We ran r2SCAN ΔSCF on r2SCAN+rVV10 geometries on a surface In atom (bonded to 3 P, and to S of the adsorbate; 0.2 Å below the adsorbate-free surface's top heavy atom) beside the adsorbed product of the step H2S → SH* + H* (H2S dissociates at a bond to H) on bare InP(110) (coverage 0.68 per nm²) (remark: its lab check passed, but had no case like this; its calibration, in a metal, may not carry over; the product may have lower forms) and found that its E_B(In 3d5/2) (adsorbate-free surface E_vac = 0, calibrated to one experimental line) is 449.07 eV.